Q: What does r²SCAN give for HfCuRbSe2S (Cmcm)?
A: The average volume of rubidium atoms by Bader partitioning is 26.6 Å3, the average volume of copper atoms by Bader partitioning is 13.1 Å3, the average volume of hafnium atoms by Bader partitioning is 12.9 Å3, the average volume of selenium atoms by Bader partitioning is 33.1 Å3 and the average volume of sulfur atoms by Bader partitioning is 25.2 Å3.

Q: What does r²SCAN+rVV10 give for CeCs2Cl4F2 (C2/m)?
A: The average volume of cesium atoms by Bader partitioning is 36.6 Å3, the average volume of cerium atoms by Bader partitioning is 16.9 Å3, the average volume of chlorine atoms by Bader partitioning is 33.1 Å3 and the average volume of fluorine atoms by Bader partitioning is 18.5 Å3.

Task: estimate the r²SCAN+rVV10 result for ScAgCsTe3 (P2_1/m).
Answer: average volume of cesium atoms by Bader partitioning 38.7 Å3, average volume of silver atoms by Bader partitioning 21.4 Å3, average volume of scandium atoms by Bader partitioning 11.7 Å3 and average volume of tellurium atoms by Bader partitioning 43.1 Å3

Task: estimate the r²SCAN+U result for Ni4Tl4LiO12 (P1).
Answer: average volume of lithium atoms by Bader partitioning 2.3 Å3, average volume of thallium atoms by Bader partitioning 14.8 Å3, average volume of nickel atoms by Bader partitioning 8.0 Å3 and average volume of oxygen atoms by Bader partitioning 11.1 Å3

Task: estimate the r²SCAN result for Y2O2Te (P6_3/mmc).
Answer: average volume of yttrium atoms by Bader partitioning 13.7 Å3, average volume of oxygen atoms by Bader partitioning 15.4 Å3 and average volume of tellurium atoms by Bader partitioning 36.8 Å3

Task: estimate the r²SCAN result for CuNiSr (P-6m2).
Answer: average volume of strontium atoms by Bader partitioning 19.3 Å3, average volume of nickel atoms by Bader partitioning 21.8 Å3 and average volume of copper atoms by Bader partitioning 21.4 Å3

Q: What does r²SCAN give for TiCuLaBaO6 (Pmma)?
A: The average volume of barium atoms by Bader partitioning is 19.9 Å3, the average volume of lanthanum atoms by Bader partitioning is 17.6 Å3, the average volume of copper atoms by Bader partitioning is 7.1 Å3, the average volume of titanium atoms by Bader partitioning is 6.8 Å3 and the average volume of oxygen atoms by Bader partitioning is 11.6 Å3.

Task: estimate the r²SCAN+U result for NiLaBaO4 (I4mm).
Answer: average volume of barium atoms by Bader partitioning 21.2 Å3, average volume of lanthanum atoms by Bader partitioning 18.4 Å3, average volume of nickel atoms by Bader partitioning 7.7 Å3 and average volume of oxygen atoms by Bader partitioning 12.5 Å3

Q: What does r²SCAN give for Mg6PtAg2 (P-3m1)?
A: The average volume of magnesium atoms by Bader partitioning is 7.9 Å3, the average volume of platinum atoms by Bader partitioning is 36.7 Å3 and the average volume of silver atoms by Bader partitioning is 41.7 Å3.

Task: estimate the r²SCAN+rVV10 result for NaOH·4H2O (P2_12_12_1).
Answer: average volume of sodium atoms by Bader partitioning 8.1 Å3, average volume of oxygen atoms by Bader partitioning 18.9 Å3 and average volume of hydrogen atoms by Bader partitioning 2.0 Å3

Task: estimate the r²SCAN result for RuMnZr2 (Fm-3m).
Answer: average volume of zirconium atoms by Bader partitioning 14.7 Å3, average volume of manganese atoms by Bader partitioning 17.2 Å3 and average volume of ruthenium atoms by Bader partitioning 24.7 Å3

Task: estimate the r²SCAN result for Ba4NaSb3O12 (Im-3m).
Answer: average volume of sodium atoms by Bader partitioning 7.1 Å3, average volume of barium atoms by Bader partitioning 22.2 Å3, average volume of antimony atoms by Bader partitioning 9.0 Å3 and average volume of oxygen atoms by Bader partitioning 13.6 Å3

Q: What does r²SCAN give for FeTaB4 (P6/mmm)?
A: The average volume of tantalum atoms by Bader partitioning is 11.2 Å3, the average volume of iron atoms by Bader partitioning is 8.8 Å3 and the average volume of boron atoms by Bader partitioning is 7.8 Å3.

Q: What does r²SCAN give for Zr2Cr3Fe (C2/m)?
A: The average volume of zirconium atoms by Bader partitioning is 15.7 Å3, the average volume of chromium atoms by Bader partitioning is 16.1 Å3 and the average volume of iron atoms by Bader partitioning is 17.7 Å3.

Task: estimate the r²SCAN+rVV10 result for HgCaCsCl5 (C2/c).
Answer: average volume of cesium atoms by Bader partitioning 37.9 Å3, average volume of calcium atoms by Bader partitioning 13.2 Å3, average volume of mercury atoms by Bader partitioning 25.3 Å3 and average volume of chlorine atoms by Bader partitioning 35.1 Å3

Task: estimate the r²SCAN result for Co5Ni6Pd (Cmmm).
Answer: average volume of cobalt atoms by Bader partitioning 10.5 Å3, average volume of nickel atoms by Bader partitioning 10.9 Å3 and average volume of palladium atoms by Bader partitioning 14.7 Å3

Q: What does r²SCAN give for Al4In2O9 (P-3c1)?
A: The average volume of indium atoms by Bader partitioning is 11.1 Å3, the average volume of aluminum atoms by Bader partitioning is 3.3 Å3 and the average volume of oxygen atoms by Bader partitioning is 12.4 Å3.

Q: What does r²SCAN+U give for URb2SCl5 (I4mm)?
A: The average volume of rubidium atoms by Bader partitioning is 29.8 Å3, the average volume of uranium atoms by Bader partitioning is 17.6 Å3, the average volume of sulfur atoms by Bader partitioning is 36.1 Å3 and the average volume of chlorine atoms by Bader partitioning is 33.5 Å3.

Q: What does r²SCAN give for Ti3AlRbO8 (Cm)?
A: The average volume of rubidium atoms by Bader partitioning is 21.3 Å3, the average volume of aluminum atoms by Bader partitioning is 3.3 Å3, the average volume of titanium atoms by Bader partitioning is 6.8 Å3 and the average volume of oxygen atoms by Bader partitioning is 13.0 Å3.

Task: estimate the r²SCAN result for Ca2Ag5Al4 (Fmmm).
Answer: average volume of calcium atoms by Bader partitioning 15.4 Å3, average volume of silver atoms by Bader partitioning 27.3 Å3 and average volume of aluminum atoms by Bader partitioning 15.3 Å3

Task: estimate the r²SCAN+rVV10 result for ZnKP (P-6m2).
Answer: average volume of potassium atoms by Bader partitioning 21.3 Å3, average volume of zinc atoms by Bader partitioning 18.5 Å3 and average volume of phosphorus atoms by Bader partitioning 31.7 Å3

Q: What does r²SCAN+U give for Ca2MnGaO5 (Pnma)?
A: The average volume of calcium atoms by Bader partitioning is 11.6 Å3, the average volume of manganese atoms by Bader partitioning is 7.7 Å3, the average volume of gallium atoms by Bader partitioning is 9.2 Å3 and the average volume of oxygen atoms by Bader partitioning is 14.1 Å3.

Q: What does r²SCAN+rVV10 give for BiLa4Sb2Te (P2/m)?
A: The average volume of lanthanum atoms by Bader partitioning is 24.7 Å3, the average volume of bismuth atoms by Bader partitioning is 46.5 Å3, the average volume of antimony atoms by Bader partitioning is 44.8 Å3 and the average volume of tellurium atoms by Bader partitioning is 44.2 Å3.

Q: What does r²SCAN give for Zn2Cu3Y (Cmmm)?
A: The average volume of yttrium atoms by Bader partitioning is 15.7 Å3, the average volume of copper atoms by Bader partitioning is 15.0 Å3 and the average volume of zinc atoms by Bader partitioning is 15.5 Å3.

Task: estimate the r²SCAN result for Sc8Ti (I4/mmm).
Answer: average volume of scandium atoms by Bader partitioning 21.2 Å3 and average volume of titanium atoms by Bader partitioning 40.9 Å3

Task: estimate the r²SCAN result for Sr5Ca3 (P4/mmm).
Answer: average volume of strontium atoms by Bader partitioning 41.9 Å3 and average volume of calcium atoms by Bader partitioning 67.3 Å3

Q: What does r²SCAN give for Pd3MgSc2 (P-3m1)?
A: The average volume of scandium atoms by Bader partitioning is 10.6 Å3, the average volume of magnesium atoms by Bader partitioning is 5.8 Å3 and the average volume of palladium atoms by Bader partitioning is 25.4 Å3.

Q: What does r²SCAN give for Mg2ZnAl9 (P4/mmm)?
A: The average volume of magnesium atoms by Bader partitioning is 5.8 Å3, the average volume of zinc atoms by Bader partitioning is 17.3 Å3 and the average volume of aluminum atoms by Bader partitioning is 19.1 Å3.

Q: What does r²SCAN give for In2TlSr8 (C2/m)?
A: The average volume of strontium atoms by Bader partitioning is 28.2 Å3, the average volume of thallium atoms by Bader partitioning is 79.2 Å3 and the average volume of indium atoms by Bader partitioning is 75.0 Å3.

Task: estimate the r²SCAN result for Sr4Mg3Ag2 (C2/m).
Answer: average volume of strontium atoms by Bader partitioning 28.3 Å3, average volume of magnesium atoms by Bader partitioning 30.6 Å3 and average volume of silver atoms by Bader partitioning 48.8 Å3

Q: What does r²SCAN give for PdRbH2 (Cmcm)?
A: The average volume of rubidium atoms by Bader partitioning is 32.3 Å3, the average volume of palladium atoms by Bader partitioning is 29.0 Å3 and the average volume of hydrogen atoms by Bader partitioning is 9.3 Å3.

Task: estimate the r²SCAN result for LaMoON2 (P21/c).
Answer: average volume of lanthanum atoms by Bader partitioning 17.8 Å3, average volume of molybdenum atoms by Bader partitioning 9.7 Å3, average volume of oxygen atoms by Bader partitioning 11.6 Å3 and average volume of nitrogen atoms by Bader partitioning 12.3 Å3